When the TS1 structure for attack of HCl on Ti(OH)F2-OTi(OH)3 (a molecular model of TiO2) leading to Ti–O cleavage in water (3 further explicit waters, etchant at 1 mol/L, its parts already together, a path on which the metal first binds the new group; at this point: Ti-Cl forms) is calculated with B3LYP-D4/C-PCM (remark: the vibrations don't confirm a saddle), the length of the Ti–O bond to the leaving group is 2.046 Å, the abs(ν_imag) is 21 cm⁻¹, the incipient Ti–Cl bond length is 3.339 Å and the ∠(incoming group···central atom–leaving group) is 62 deg.